First-principles data

We ran DFT (r2SCAN) on diffusion of interstitial sulfur in cubic trinickel aluminide (Ni<sub>3</sub>Al) in Pm-3m, cubic (highest-energy transition state of 3D migration, S with 5 Ni and 2 Al neighbors, host Ni off-site) (remark: run without spin, though r2SCAN would give the crystal moments) and found that its shortest sulfur-nickel distance is 1.92 Å, its shortest sulfur-aluminum distance is 2.45 Å, its S–vacancy distance (vacancy on the nearest ideal Ni site) is 0.95 Å and its sulfur hopping distance is 1.87 Å.